Calculations on Se₄SnW in P2/m with r2SCAN+rVV10 yield an atomic volume of 24 A^3/atom.

With PET-MAD-S 1.6 (machine-learned potential), we obtain for Ba8SnGe3P8 in P1 a B_0 of 38 GPa.

With r²SCAN, we obtain for a neutral B-on-Pt antisite (6-fold site) in B₂BaLaPt₈ in P6/mmm (periodic cell with 36 atoms) a density of states within about 0.4 eV of the Fermi energy of 0.347 states/eV per atom.

With HSE06+D3, we obtain for OSeTe in P2₁/m a theoretical energy gap of 2.1 eV.